DFT results

Within DFT (PBEsol), wurtzite GaN with Ca on 33.3% of the cation sites and Ta on 16.7% of the cation sites (stress-free, one quasi-random Ga24Ca16Ta8N48 cell) (remark: the same calculation in r2SCAN+rVV10 missed its lab check) is found to have a basal-plane high-frequency permittivity ε_∞,11, 3 ∥ c of 6.40 and an electronic contribution-only relative permittivity ε_∞,33, 3 ∥ c of 6.52.